Computed values

compound	symmetry	case	theory	remark	result
wurtzite zinc oxide	-	Ru substitutional on Zn, μ_tot(q = +2) = 4 μB, μ_tot(q = +1) = 5 μB, q = +2 in a metastable atomic configuration	hybrid DFT (HSE06)	a lower electronic state was found; from an extrapolated curve; such values missed their lab check	energy released on relaxing charge state +1 from the equilibrium geometry of charge state +2 to its own 2.06 eV
4H-silicon carbide	-	C interstitial next to H in an interstitial position, M_tot = 0 μ_B at q = +1, M_tot = 1 μ_B at q = 0	HISS	such values missed their lab check	energy released on relaxing charge state +1 from the equilibrium geometry of charge state 0 to its own 0.51 eV; Huang–Rhys S of the final charge state +1 after a vertical transition at the geometry of charge state 0 5.8; ħω_eff, charge state q = +1, along the +1/0 configuration coordinate 83 meV; energy released on relaxing charge state 0 from the equilibrium geometry of charge state +1 to its own 0.53 eV; Huang–Rhys S of the final charge state 0 after a vertical transition at the geometry of charge state +1 5.9; ħω_eff, charge state q = 0, along the +1/0 configuration coordinate 86 meV
ordered Hf₀.₅Zr₀.₅O₂	Pc	O vacancy next to a Zr vacancy, 2Hf+2Zr-coordinated O site (mean 2.19 Å), net spin polarization 0 μB in the +2 charge state and 1 μB in the +1 charge state, +1 state taken in its metastable configuration	DFT (r2SCAN)	a lower electronic state was found; from an extrapolated curve; such values missed their lab check	energy released on relaxing charge state +1 from the equilibrium geometry of charge state +2 to its own 3.91 eV
β-silicon nitride	-	P substitutional on Si next to O in an interstitial position, μ_tot(q = +1) = 0 μB, μ_tot(q = 0) = 1 μB, q = 0 in a metastable atomic configuration	HISS	the pair isn't bound at some charges; such values missed their lab check	energy released on relaxing charge state +1 from the equilibrium geometry of charge state 0 to its own 1.97 eV; Huang–Rhys S of the final charge state +1 after a vertical transition at the geometry of charge state 0 30; ħω_eff, charge state q = +1, along the +1/0 configuration coordinate 62 meV; energy released on relaxing charge state 0 from the equilibrium geometry of charge state +1 to its own 1.52 eV; Huang–Rhys S of the final charge state 0 after a vertical transition at the geometry of charge state +1 23; ħω_eff, charge state q = 0, along the +1/0 configuration coordinate 62 meV
theta-alumina	-	Al vacancy, 4-fold O-coordinated Al site, mean distance 1.77 Å, total magnetic moment 2 μB for q = -1 and 1 μB for q = -2, metastable configuration for q = -2	hybrid DFT (HSE06)	such values missed their lab check	energy released on relaxing charge state -1 from the equilibrium geometry of charge state -2 to its own 1.38 eV; Huang–Rhys S of the final charge state -1 after a vertical transition at the geometry of charge state -2 20; ħω_eff, charge state q = -1, along the -1/-2 configuration coordinate 60 meV; energy released on relaxing charge state -2 from the equilibrium geometry of charge state -1 to its own 1.28 eV; Huang–Rhys S of the final charge state -2 after a vertical transition at the geometry of charge state -1 18; ħω_eff, charge state q = -2, along the -1/-2 configuration coordinate 65 meV
monoclinic hafnium oxide	-	Ni in an interstitial position, M_tot = 0 μ_B at q = +2, M_tot = 1 μ_B at q = +1	DFT (r2SCAN)	such values missed their lab check	energy released on relaxing charge state +2 from the equilibrium geometry of charge state +1 to its own 1.18 eV; Huang–Rhys S of the final charge state +2 after a vertical transition at the geometry of charge state +1 23; ħω_eff, charge state q = +2, along the +2/+1 configuration coordinate 45 meV; energy released on relaxing charge state +1 from the equilibrium geometry of charge state +2 to its own 1.19 eV; Huang–Rhys S of the final charge state +1 after a vertical transition at the geometry of charge state +2 26; ħω_eff, charge state q = +1, along the +2/+1 configuration coordinate 41 meV
wurtzite GaN	P63mc	Ca on Ga's site next to P on N's site, net spin 1 μB at charge +2 and 0 μB at charge +1, in a metastable form at charge +1	DD-r2SCAN	it has rearranged away from the named sites; one charge is never the lowest (negative U); such values missed their lab check	energy released on relaxing charge state +2 from the equilibrium geometry of charge state +1 to its own 0.72 eV; Huang–Rhys S of the final charge state +2 after a vertical transition at the geometry of charge state +1 24; ħω_eff, charge state q = +2, along the +2/+1 configuration coordinate 26 meV; energy released on relaxing charge state +1 from the equilibrium geometry of charge state +2 to its own 0.79 eV; Huang–Rhys S of the final charge state +1 after a vertical transition at the geometry of charge state +2 26; ħω_eff, charge state q = +1, along the +2/+1 configuration coordinate 27 meV
alpha-quartz germanium dioxide	P3₁21	S substitutional on O, M_tot = 1 μ_B at q = +1, M_tot = 0 μ_B at q = 0	DD-r2SCAN	the same atoms are lower as another defect; such values missed their lab check	energy released on relaxing charge state +1 from the equilibrium geometry of charge state 0 to its own 1.03 eV; Huang–Rhys S of the final charge state +1 after a vertical transition at the geometry of charge state 0 28; ħω_eff, charge state q = +1, along the +1/0 configuration coordinate 30 meV; energy released on relaxing charge state 0 from the equilibrium geometry of charge state +1 to its own 1.10 eV; Huang–Rhys S of the final charge state 0 after a vertical transition at the geometry of charge state +1 27; ħω_eff, charge state q = 0, along the +1/0 configuration coordinate 34 meV
zinc-blende ZnS	F-43m	N on S's site, net spin 1 μB at charge +2 and 0 μB at charge +1	DD-r2SCAN	it has rearranged away from the named sites; from an extrapolated curve; such values missed their lab check	energy released on relaxing charge state +2 from the equilibrium geometry of charge state +1 to its own 0.79 eV; Huang–Rhys S of the final charge state +2 after a vertical transition at the geometry of charge state +1 52
wurtzite BeO	P63mc	vacancy of Be, net spin 3 μB at charge +1 and 2 μB at charge 0	DFT (r2SCAN)	such values missed their lab check	energy released on relaxing charge state +1 from the equilibrium geometry of charge state 0 to its own 0.60 eV; Huang–Rhys S of the final charge state +1 after a vertical transition at the geometry of charge state 0 5.6; ħω_eff, charge state q = +1, along the +1/0 configuration coordinate 81 meV; energy released on relaxing charge state 0 from the equilibrium geometry of charge state +1 to its own 0.66 eV; Huang–Rhys S of the final charge state 0 after a vertical transition at the geometry of charge state +1 6.0; ħω_eff, charge state q = 0, along the +1/0 configuration coordinate 89 meV
diamond cubic silicon	Fd3̄m	substitutional As next to N in an interstitial position, M_tot = 0 μ_B at q = +2, M_tot = 1 μ_B at q = +1	HISS	one charge is never the lowest (negative U); the pair isn't bound at some charges; such values missed their lab check	energy released on relaxing charge state +2 from the equilibrium geometry of charge state +1 to its own 0.17 eV; Huang–Rhys S of the final charge state +2 after a vertical transition at the geometry of charge state +1 6.3; ħω_eff, charge state q = +2, along the +2/+1 configuration coordinate 26 meV; energy released on relaxing charge state +1 from the equilibrium geometry of charge state +2 to its own 0.10 eV; Huang–Rhys S of the final charge state +1 after a vertical transition at the geometry of charge state +2 4.1; ħω_eff, charge state q = +1, along the +2/+1 configuration coordinate 25 meV
c-boron phosphide	-	Ir substitutional on B	hybrid DFT (HSE06)	unreliable, as a larger cell changes the relaxation energy greatly	lattice reorganization energy λ (e⁻ capture, initial q = +1) 0.32 eV; average phonon energy ⟨ħω⟩ for electron trapping at a defect of charge +1 44 meV
bixbyite In2O3	Ia-3	interstitial H next to interstitial O, net spin 0 μB at charge +1 and 1 μB at charge 0, in a metastable form at charge +1	DFT (r2SCAN)	one charge is never the lowest (negative U); from an extrapolated curve; such values missed their lab check	energy released on relaxing charge state +1 from the equilibrium geometry of charge state 0 to its own 1.45 eV; energy released on relaxing charge state 0 from the equilibrium geometry of charge state +1 to its own 3.20 eV
wurtzite AlN	P63mc	Ti on Al's site, net spin 0 μB at charge +1 and 1 μB at charge 0	DD-r2SCAN	such values missed their lab check	energy released on relaxing charge state +1 from the equilibrium geometry of charge state 0 to its own 0.91 eV; Huang–Rhys S of the final charge state +1 after a vertical transition at the geometry of charge state 0 11; ħω_eff, charge state q = +1, along the +1/0 configuration coordinate 78 meV; energy released on relaxing charge state 0 from the equilibrium geometry of charge state +1 to its own 0.91 eV; Huang–Rhys S of the final charge state 0 after a vertical transition at the geometry of charge state +1 12; ħω_eff, charge state q = 0, along the +1/0 configuration coordinate 72 meV
HfSiO4	I41/amd	F on O's site, net spin 0 μB at charge +1 and 1 μB at charge 0	DFT (r2SCAN)	one charge is never the lowest (negative U); from an extrapolated curve; such values missed their lab check	energy released on relaxing charge state 0 from the equilibrium geometry of charge state +1 to its own 2.18 eV
monoclinic zirconia	-	Sr substitutional on Zr, μ_tot(q = 0) = 0 μB, μ_tot(q = -1) = 1 μB, q = -1 in a metastable atomic configuration	DD-r2SCAN	one charge is never the lowest (negative U); such values missed their lab check	energy released on relaxing charge state -1 from the equilibrium geometry of charge state 0 to its own 3.96 eV
tetragonal strontium titanate	-	Hg substitutional on Ti, M_tot = 0 μ_B at q = +2, M_tot = 1 μ_B at q = +1	DD-r2SCAN	one charge is never the lowest (negative U); depends on the cell's size; may include a distortion of the host itself; such values missed their lab check	energy released on relaxing charge state +2 from the equilibrium geometry of charge state +1 to its own 1.08 eV; Huang–Rhys S of the final charge state +2 after a vertical transition at the geometry of charge state +1 20; ħω_eff, charge state q = +2, along the +2/+1 configuration coordinate 47 meV; energy released on relaxing charge state +1 from the equilibrium geometry of charge state +2 to its own 1.26 eV; Huang–Rhys S of the final charge state +1 after a vertical transition at the geometry of charge state +2 22; ħω_eff, charge state q = +1, along the +2/+1 configuration coordinate 51 meV
zincblende gallium arsenide	F4̄3m	Zn substitutional on Ga next to an As vacancy, M_tot = 1 μ_B at q = -1, M_tot = 0 μ_B at q = -2	HISS	one charge is never the lowest (negative U); such values missed their lab check	energy released on relaxing charge state -1 from the equilibrium geometry of charge state -2 to its own 0.60 eV; energy released on relaxing charge state -2 from the equilibrium geometry of charge state -1 to its own 0.58 eV
IGZO (InGaZnO₄)	P2/m	Al substitutional on Zn next to an O interstitial, cation-ordered cell, M = 0 μB at charge +1, M = 1 μB at charge 0, metastable structure in charge state +1	DD-r2SCAN	a lower electronic state was found; one charge is never the lowest (negative U); such values missed their lab check	energy released on relaxing charge state +1 from the equilibrium geometry of charge state 0 to its own 2.82 eV; Huang–Rhys S of the final charge state +1 after a vertical transition at the geometry of charge state 0 50; ħω_eff, charge state q = +1, along the +1/0 configuration coordinate 56 meV; ħω_eff, charge state q = 0, along the +1/0 configuration coordinate 38 meV
diamond (carbon)	-	substitutional Be next to a vacancy, M_tot = 1 μ_B at q = +1, M_tot = 0 μ_B at q = 0	DFT (r2SCAN)	one charge would lose its carrier to a band; such values missed their lab check	energy released on relaxing charge state +1 from the equilibrium geometry of charge state 0 to its own 0.11 eV; Huang–Rhys S of the final charge state +1 after a vertical transition at the geometry of charge state 0 1.4; ħω_eff, charge state q = +1, along the +1/0 configuration coordinate 79 meV; energy released on relaxing charge state 0 from the equilibrium geometry of charge state +1 to its own 0.14 eV; Huang–Rhys S of the final charge state 0 after a vertical transition at the geometry of charge state +1 1.8; ħω_eff, charge state q = 0, along the +1/0 configuration coordinate 81 meV
alpha-quartz silica	-	B substitutional on Si next to Cu in an interstitial position, M_tot = 0 μ_B at q = 0, M_tot = 1 μ_B at q = -1	DD-r2SCAN	one charge is never the lowest (negative U); such values missed their lab check	energy released on relaxing charge state 0 from the equilibrium geometry of charge state -1 to its own 3.29 eV; Huang–Rhys S of the final charge state 0 after a vertical transition at the geometry of charge state -1 84; ħω_eff, charge state q = 0, along the 0/-1 configuration coordinate 36 meV; ħω_eff, charge state q = -1, along the 0/-1 configuration coordinate 33 meV; spectral width of the emission at T = 0 K (h⁺ capture, initial q = -1) 0.77 eV
zincblende indium phosphide	-	P interstitial, M_tot = 0 μ_B at q = +1, M_tot = 1 μ_B at q = 0	DFT (r2SCAN)	a lower electronic state was found; such values missed their lab check	energy released on relaxing charge state +1 from the equilibrium geometry of charge state 0 to its own 0.74 eV
anatase titanium dioxide	I4₁/amd	Ni substitutional on Ti, M_tot = 1 μ_B at q = +1, M_tot = 0 μ_B at q = 0	HISS	the same atoms are lower as another defect; a lower electronic state was found; such values missed their lab check	energy released on relaxing charge state +1 from the equilibrium geometry of charge state 0 to its own 1.47 eV; Huang–Rhys S of the final charge state +1 after a vertical transition at the geometry of charge state 0 37; ħω_eff, charge state q = +1, along the +1/0 configuration coordinate 36 meV; energy released on relaxing charge state 0 from the equilibrium geometry of charge state +1 to its own 1.48 eV; Huang–Rhys S of the final charge state 0 after a vertical transition at the geometry of charge state +1 29; ħω_eff, charge state q = 0, along the +1/0 configuration coordinate 47 meV
rhombohedral perovskite lanthanum aluminate	-	Co substitutional on Al, μ_tot(q = 0) = 2 μB, μ_tot(q = -1) = 3 μB, q = 0 in a metastable atomic configuration	hybrid DFT (HSE06)	a lower electronic state was found; such values missed their lab check	energy released on relaxing charge state 0 from the equilibrium geometry of charge state -1 to its own 1.18 eV; Huang–Rhys S of the final charge state 0 after a vertical transition at the geometry of charge state -1 21; ħω_eff, charge state q = 0, along the 0/-1 configuration coordinate 50 meV; energy released on relaxing charge state -1 from the equilibrium geometry of charge state 0 to its own 1.25 eV; Huang–Rhys S of the final charge state -1 after a vertical transition at the geometry of charge state 0 23; ħω_eff, charge state q = -1, along the 0/-1 configuration coordinate 50 meV